Simulation summary

r2SCAN gives the Zr3B2N2 (10-13) surface (P-6m2) a γ_surf of 2.5 J/m2. r2SCAN predicts that SrErAl3SiO3N4 (P63mc) has a cell volume per atom of 12 A^3/atom. PBEsol predicts that BaN4 (I4/mmm) (wavelength: 532, thickness: 10) has a reflectivity difference ΔR between polarisations at λ = 532 nm of 26 points. r2SCAN gives the dimolybdenum boride (101) surface (I4/m) a work function Φ of 4.0 eV. Boltzmann equation in PET-MAD, on a structure that the potential relaxed and DFT didn't gives Mg2Cd2SeS3 (R3m) (temperature: 300) a directionally averaged lattice contribution to the thermal conductivity at room temperature (MLFF + BTE) of 6.95 W/mK, a MLIP-BTE lattice thermal conductivity κ_L in the best-conducting direction at room temperature of 8.63 W/mK, a lowest directional lattice thermal conductivity at room temperature from the Boltzmann transport equation with a machine-learning interatomic potential of 3.59 W/mK, a max/min LTC anisotropy at room temperature (MLIP-BTE) of 2.40, an isotopically pure mean κ_L at room temperature (MLIP, BTE) of 7.14 W/mK and an average phonon broadening relative to mode frequency at room temperature from the BTE with a machine-learning force field of 1.41 %. Boltzmann equation in the hybrid HSE06 gives MgMn4Be10As10 (C2/m) (temperature: 300) (remark: without scattering by spins) an orientationally averaged κ_ph at room temperature from the BTE with HSE06 force constants of 3.34 W/mK, a lowest principal lattice thermal conductivity (LTC) at room temperature from an HSE06 phonon BTE calculation of 2.85 W/mK and a ratio of κ_L along the most conductive direction to that along the least conductive at room temperature (Boltzmann transport, HSE06) of 1.29. r2SCANh gives HgSi2O5 (P21/c) a theoretical energy gap of 4.8 eV. r2SCAN predicts that TcCo3Si4 (R3) has a theoretical density of 6.96 g/cm^3, a cohesive energy per atom of 5.34 eV per atom and an electronic DOS g(E_F) of 0.07 per eV per atom.